First-principles data

RhAuSn2 (P-3m1) by r2SCAN → mass density 10.80 g/cm^3, formation energy with respect to competing phases -21 meV atom⁻¹, cohesive energy 4.18 eV per atom, DOS(EF) 0.40 per eV per atom
BiCu24As7S32 (P-42m) by r²SCANh → mass density 4.65 g/cm^3, formation energy with respect to competing phases 14 meV atom⁻¹
Th3AsN3 (P4_2/mnm) by r2SCAN → mass density 9.28 g/cm^3, formation energy with respect to competing phases -11 meV atom⁻¹, cohesive energy 6.82 eV per atom
Hf2N2Po (Immm) by r2SCAN → mass density 9.97 g/cm^3, cohesive energy 6.40 eV per atom
Cs3Zn2InBi3 (Pmmn) by r²SCAN+rVV10 → mass density 6.34 g/cm^3, formation energy with respect to competing phases 34 meV atom⁻¹, cohesive energy 2.15 eV per atom, DOS(EF) 0.13 per eV per atom
K2SbH (I4mm) by r²SCAN+rVV10 → mass density 2.32 g/cm^3, formation energy with respect to competing phases 13 meV atom⁻¹, cohesive energy 2.17 eV per atom
HfO2 (P-3m1) by r2SCAN → mass density 8.00 g/cm^3, cohesive energy 7.52 eV per atom [measured: HfO2 (phase not stated): cohesive energy 7.98 eV per atom (atomization enthalpy at 298 K, from measured heats, thermochemical cycle); HfO2 (tetragonal, P42/nmc): density 10 g/cm³]
TlAsO3 (R-3) by r²SCAN+rVV10 → mass density 6.95 g/cm^3, formation energy with respect to competing phases -30 meV atom⁻¹, cohesive energy 4.05 eV per atom
Cd2PI (I-42d) by r2SCAN → mass density 4.93 g/cm^3, formation energy with respect to competing phases -14 meV atom⁻¹, cohesive energy 2.09 eV per atom
Li3PO4 (I-42m) by r2SCAN → mass density 2.51 g/cm^3, formation energy with respect to competing phases 19 meV atom⁻¹, cohesive energy 5.00 eV per atom [measured: Li3PO4 (phase not stated): density 2.45 g/cm³]
monticellite (calcium magnesium orthosilicate) (Pnma) by r2SCAN → mass density 3.07 g/cm^3, formation energy with respect to competing phases -14 meV atom⁻¹, cohesive energy 6.04 eV per atom [measured: density 3.04 g/cm³ (olivine, from X-ray cell)]
RhTe2 (Pa-3) by r2SCAN → mass density 8.66 g/cm^3, formation energy with respect to competing phases 37 meV atom⁻¹, cohesive energy 3.76 eV per atom, DOS(EF) 0.66 per eV per atom [measured: density 8.89 g/cm³ (pyrite, polycrystal, X-ray density from lattice parameter)]
Hg9Te (R3m) by r²SCAN+rVV10 → mass density 11.33 g/cm^3, cohesive energy 0.91 eV per atom, DOS(EF) 0.26 per eV per atom
ErCl2 (F-43m) by r²SCAN+D4 → mass density 5.38 g/cm^3, formation energy with respect to competing phases 116 meV atom⁻¹, DOS(EF) 0.19 per eV per atom
TiNbAl2 (I4/mmm) by PBEsol → mass density 5.05 g/cm^3, formation energy with respect to competing phases -5 meV atom⁻¹, DOS(EF) 0.76 per eV per atom
TlTiTe2 (P-3m1) by r2SCAN → mass density 7.16 g/cm^3, formation energy with respect to competing phases 12 meV atom⁻¹, cohesive energy 3.49 eV per atom, DOS(EF) 0.25 per eV per atom
Ta8InBi (I4mm) by r²SCAN+rVV10 → mass density 14.74 g/cm^3, formation energy with respect to competing phases 57 meV atom⁻¹, cohesive energy 7.15 eV per atom, DOS(EF) 0.88 per eV per atom
RbHfTi2N4 (P2_1/m) by r2SCAN → mass density 6.98 g/cm^3, formation energy with respect to competing phases 78 meV atom⁻¹, cohesive energy 5.96 eV per atom, DOS(EF) 0.27 per eV per atom
NaSr3Ti4O12 (Im-3m) by r2SCAN → mass density 4.70 g/cm^3, formation energy with respect to competing phases 46 meV atom⁻¹, cohesive energy 6.17 eV per atom, DOS(EF) 0.27 per eV per atom
AgCu9Be5Si5Te20 (I-4) by r²SCAN+rVV10 → mass density 5.68 g/cm^3, formation energy with respect to competing phases 9 meV atom⁻¹, cohesive energy 3.54 eV per atom
ditantalum nitride (Ta2N) (P-3m1) by r2SCAN → mass density 15.58 g/cm^3, cohesive energy 7.81 eV per atom, DOS(EF) 0.374 per eV per atom [measured: Ta2N (P63/mmc): cohesive energy 7.98 eV per atom (atomization enthalpy at 298 K, thermochemical cycle); Ta2N (phase not stated): density 15.46 g/cm³ (300 K)]
Cs2NaYH3F3 (R-3m) by r2SCAN → mass density 3.62 g/cm^3, formation energy with respect to competing phases 54 meV atom⁻¹, cohesive energy 3.59 eV per atom
LiVO3 (P21/c) by r²SCAN+U → mass density 3.01 g/cm^3 [measured: LiVO3 (monoclinic, C2/c): density 3.0005 g/cm³]
Ti16N17 (P-3m1) by r²SCAN+rVV10 → mass density 5.33 g/cm^3, formation energy with respect to competing phases 82 meV atom⁻¹, cohesive energy 6.76 eV per atom, DOS(EF) 0.38 per eV per atom